First-principles data

According to Boltzmann equation in r2SCAN, with Hf's mass set to 88.9, orthorhombic MoHfN2 (space group No. 62) (temperature: 300, mass of: Hf, mass: 88.9) has a mean width of the phonons, as a share of their frequency, at 300 K by the Boltzmann equation in r2SCAN, with one element's mass changed of 0.88 %, a share of the lattice thermal conductivity that is tunnelling between modes at 300 K by the Boltzmann equation in r2SCAN, with one element's mass changed of 1.51 %, a share of the heat-carrying phonons' scattering that is by four-phonon collisions at 300 K by the Boltzmann equation in r2SCAN, with one element's mass changed of 2.6 % and a free path beyond which half of the heat is carried at 300 K by the Boltzmann equation in r2SCAN, with one element's mass changed of 42.3 nm.

At the r2SCAN meta-GGA level, A15 SnMo3 (space group No. 223) shows a spin polarisation of the current, negative for the minority spin of 0.00 %, a lowest plasma frequency of any direction of 5.33 eV, a highest plasma frequency of any direction of 5.33 eV, a resistivity times mean free path of 10.0 10⁻¹⁶ Ω m², a resistivity times mean free path, along the best axis of 10.0 10⁻¹⁶ Ω m² and a resistivity times mean free path, along the worst axis of 10.0 10⁻¹⁶ Ω m².

At the r2SCAN meta-GGA level, hexagonal AuYSi (space group No. 189) shows a net moment of 0.0 μB per atom.

According to r2SCAN+rVV10 with independent particles and HSE06's gap, where absorption reaches 1 per μm, orthorhombic HgAg2SiSe2S2 (space group No. 31) (remark: 0.43 eV above the gap) has a photon energy at which absorption reaches 1 per μm of 1.55 eV.

At the r2SCAN+rVV10 level, trigonal Cd3Te2S (space group No. 156) shows a density of 5.54 g/cm³, an energy above competing phases of 45 meV/atom and a cohesive energy of 2.57 eV/atom.

According to BSE on r2SCAN, tetragonal BeHgS2 (space group No. 122) has a linear dichroism of the Be K edge of 3.88 Mb and a depth of the Be K edge's first peak under the conduction band by the Bethe-Salpeter equation of -2.0 eV.

At the r2SCAN meta-GGA level, orthorhombic ZnBa2As2 (space group No. 72) shows a lattice thermal conductivity in its best direction at 300 K by the Boltzmann equation in r2SCAN of 1.76 W/(m K).

At the r2SCAN meta-GGA level, hexagonal SnSc3N2 (space group No. 194) shows a bulk modulus of 138 GPa.